Simulation summary

r²SCAN+rVV10 run on clean (110) surface of molybdenum, reaction Mo(CO)6 → Mo(CO)5* + CO* at a full inhibitor layer of butanoic acid (bound by nPrCOOH → C4H7O* + O* + ½ H2; 3.9 per nm²), 1.54 nm² periodic slab model (remark: an unconfirmed saddle; the inhibitors move aside, over an unknown barrier) finished: Bader charge of the reacting C atom at the transition state = 0.52 e
r²SCAN+rVV10 run on H-terminated 4H-SiC(0001) (one H per surface Si atom), etch step (*C)SiH3 + H(g) → *C• + SiH4(g) (H• breaking the last Si-C back bond, from the Si side; once the site has reacted with 2 H2), lateral cell size: 0.98 nm² (remark: on the hexagonally stacked one of this polytype's two terraces; other bonds change too; charges from the smooth valence density) finished: Bader charge of the reacting C atom at the transition state = -2.48 e, Bader charge of the reacting Si atom at the transition state = 2.45 e, Bader charge of the reacting H atom at the transition state = -0.23 e
r²SCAN+rVV10 run on clean (111) surface of copper, reaction [C6H5N]H* + RuO4 → [C6H5N]ORuO2(OH)* at a full inhibitor layer of aniline (bound by aniline → C6H6N* + ½ H2; 5.4 per nm²), 1.48 nm² periodic slab model finished: Bader charge of the reacting C atom at the transition state = 0.08 e, Bader charge of the reacting H atom at the transition state = 0.19 e
r²SCAN+rVV10 run on clean (0001) surface of ruthenium, reaction Ru(tmm)(CO)3 → Ru(tmm)(CO)2* + CO* (Ru(tmm)(CO)3 = tricarbonyl(trimethylenemethane)ruthenium) at a full inhibitor layer of isopropanol (bound by iPrOH → C3H7O* + ½ H2; 3.8 per nm²), less one molecule per cell,, 1.57 nm² periodic slab model (remark: an unconfirmed saddle; the inhibitors move aside, over an unknown barrier) finished: Bader charge of the reacting C atom at the transition state = 0.73 e
r²SCAN+rVV10 run on methylated amorphous SiO2 (a model of SiOCH), with 2.8 Si-CH3 and 1.4 OH per nm², reaction [C10H22Si]H* + RuO4 → [C10H22Si]ORuO2(OH)* at a full inhibitor layer of (dimethylamino)dimethyl(octyl)silane (bound by SiMe2(nOct)(NMe2) + H* → SiC10H23* + C2H7N; 0.7 per nm²), 1.45 nm² cell (remark: one patch of a glass that a learned potential made; the slab may have a lower form) finished: Bader charge of the reacting C atom at the transition state = -0.80 e, Bader charge of the reacting H atom at the transition state = 0.42 e
r²SCAN+rVV10 run on non-crystalline Si3N4 with 4.3 surface NH2 and 4.3 surface NH per square nanometer, reaction [C8H17O3P]H* + RuO4 → [C8H17O3P]ORuO2(OH)* at a full inhibitor layer of octylphosphonic acid (bound by OctPO3H2 + NH2* → PC8H18O3* + NH3; 4.3 per nm²), less one molecule per cell,, 1.16 nm² periodic slab model (remark: an unconfirmed saddle; one patch of a glass that a learned potential made; the reference layer relaxed to a lower form; the slab has a lower form) finished: Bader charge of the reacting C atom at the transition state = -0.77 e, Bader charge of the reacting H atom at the transition state = 0.43 e
r²SCAN+rVV10 run on clean (110) surface of tungsten, reaction HfCp(OMe)3 → C8H13HfO3* + H* (by C-H scission; HfCp(OMe)3 = (cyclopentadienyl)trimethoxohafnium) at a full inhibitor layer of bis(dimethylamino)dimethylsilane (bound by SiMe2(NMe2)2 → SiC4H12N* + C2H6N*; 1.3 per nm²), less one molecule per cell,, 1.48 nm² periodic slab model finished: Bader charge of the reacting C atom at the transition state = -0.51 e, Bader charge of the reacting H atom at the transition state = -0.13 e